Au-Al compound AuAl2 (Fm-3m, cubic), free-standing [110] nanowire (d = 1.49 nm), wire stoichiometry Al27Au14, 41 atoms in the 1D unit cell, temperature 300 K, axial current flow by PBEsol on rescaled r2SCAN geometries (remark: not checked against measurements; partly reconstructed from the ideal cut) → ballistic conductance Gb 11.0 G₀, ballistic conductance per unit cross-sectional area 0.491 ×10¹⁵ S/m², specific ballistic conductance (G/A) divided by its bulk value 0.685, electrical conductivity normalized to the bulk value for the same constant relaxation time 0.485
α-AlF3(01-12) with one added AlF3 unit, reaction Al(CH3COO)3* → Al(CH3COO)3(g) at the added Al atom (originally bonded to 5 F), 1.92 nm² cell by rev-vdW-DF2//r2SCAN+rVV10 (remark: not checked against measurements; a state is an ion pair, not a neutral adsorbed molecule; a state may be metastable) → desorption energy (E_des) of the etch product 3.74 eV
substitutional Ir impurity at a lattice site 2.2 Å beneath the (0001) surface of Ti by RPBE on rescaled rev-vdW-DF2 geometries (remark: the same calculation in rev-vdW-DF2 missed its lab check on pure metals; magnetic, but relaxed without spin) → energy to replace one titanium atom with iridium using the elemental solids as reservoirs -1.32 eV, segregation energy E_seg with respect to the same type of site at a depth of 4.5 Å (negative if this site is favoured) 0.04 eV
amorphous In-Ga-Zn oxide (In:Ga:Zn = 5:1:3), O atom (bonded to 3 In and 1 Zn; 2.44 Å from the defect) at an O vacancy (charge +2; the missing O was bonded to 2 In and 2 Zn; nearest metals In at 2.1 Å, Zn at 2.2 Å, In at 2.6 Å, Zn at 2.8 Å and In at 3.4 Å) by HSE06 on r2SCAN geometries (remark: such values missed their lab check; a learned potential made the glass) → ¹⁷O quadrupolar coupling constant C_Q 4.61 MHz
product-side complex on the gas-phase ligand-exchange pathway from WH2Cl4 + AlH3 to WH3Cl3 + AlH2Cl, singlet state by ωB97X-D3(BJ) → interatomic distance R(W-Cl) for the bond cleaved during the reaction 4.20 Å, Mayer bond order of the reaction's scissile W–Cl bond 0.00, interatomic distance R(Al-H) for the bond cleaved during the reaction 3.58 Å, Mayer bond order of the reaction's scissile Al–H bond 0.00, d(W–H) for the bond formed by the reaction 1.68 Å, MBO(W–H) for the bond formed during the reaction 0.86
O3/Nb(110), clean surface, coverage 0.81 per nm², reacted: split into 3 × O (on Nb), 2 O-O bonds opened by r2SCAN+rVV10 → adsorption energy contribution from nonlocal vdW correlation -0.22 eV
a free-standing (100) film of 2 cation layers cut from antipolar orthorhombic (Pbca) ZrO2, indexed on a 10.1 × 5.3 × 5.1 Å cell, bare by PBEsol on r2SCAN+rVV10 geometries (remark: not checked against measurements; it may have no barrier to the lower form; only metastable) → surface formation energy (mean of both faces) 1.57 J/m2, energy measured from that of the bulk P21/c monoclinic structure 1351.5 meV per cation, absolute vacuum-level difference between the two surfaces 0.00 eV
hydroxylated α-cristobalite SiO2(101) (single silanols, 4.9 OH/nm²), band of the rock of CH3 bonded to N (mixed with the rock of CH3 bonded to C; the lower in wavenumber of 2 such; 2 modes per cell) at the reacting site before the step O-Hf(NEtMe)(OH)2* + H2O → O-Hf(OH)3* + HNEtMe (earlier: Hf(NEtMe)4 binds at O-H and loses NEtMe as HNEtMe, then H2O replaces the grafted group's NEtMe with OH, releasing HNEtMe (twice)), in-plane cell area of 1.6 nm² by GGA-PBEsol (remark: not checked against measurements; rough, from few k-points) → absolute IR intensity A per cell (E ∥ surface, both directions summed) 5.2 km/mol
transfer of one chlorine atom from CoCl2* to the surface, leaving CoCl*, on Co/Si-terminated CoSi(100) with Si preadsorbed at an areal density of 13.7 nm⁻², in-plane cell area 1.17 nm² by harmonic transition-state theory on optB88-vdW//rev-vdW-DF2 (remark: the same calculation in rev-vdW-DF2 missed its lab check on clean surfaces' barriers; it may split as it lands; the saddle has no imaginary mode on a rigid slab) → base-10 logarithm of the forward reaction rate constant in s⁻¹ at 200 °C 12.4, base-10 logarithm of the forward reaction rate constant in s⁻¹ at 300 °C 12.4, base-10 logarithm of the forward reaction rate constant in s⁻¹ at 400 °C 12.5
hafnium nitride HfN (Fm-3m, cubic), free-standing (100) slab, 2.93 nm thick,, decomposed using atomic-sphere projections, conduction along [011] at 300 K, film of 13 atomic planes by r²SCAN → relative contribution of atomic layer 7 from the top (hafnium and nitrogen) to the ballistic conductance 8.0 %
monoclinic HfO2 (P21/c), C on O's site next to Mg on Hf's site, charge -1, spin 1/2, on the O site with 3 Hf at a mean 2.08 Å, about C1 symmetry, nucleus: O with 4 Hf at 2.15 to 2.22 Å, 2.65 Å from the atom with the most spin by r2SCAN on HSE06 geometries (remark: this charge is never the stable one; in a test radical the isotropic part was over 25% off the all-electron value) → ¹⁷O Fermi contact term -16.9 MHz, anisotropic ¹⁷O hyperfine coupling constant b (A∥ = a + 2b) -5.27 MHz
F-decorated V_As near the interface between Al2O3 and cation-terminated In0.5Ga0.5As(001), In0.5Ga0.5As side, 7.9 Å from interface 1, i.e. the upper (001) face of In0.5Ga0.5As with cation termination meeting Al2O3 by HSE (remark: one site in one model; not checked against measurements) → binding energy of F relative to a free F atom (positive if bound), charge state +1 before and after binding 4.20 eV, binding energy of F relative to a free F atom (positive if bound), charge state 0 before and after binding 4.99 eV, F binding energy Eb (free-atom reference, EF at the In0.5Ga0.5As VBM, positive = bound) 4.79 eV, energy released on binding a free F atom with the Fermi level in the middle of the In0.5Ga0.5As band gap 4.53 eV, binding energy relative to an isolated F atom with the Fermi level at the conduction band minimum of In0.5Ga0.5As (positive = bound) 4.75 eV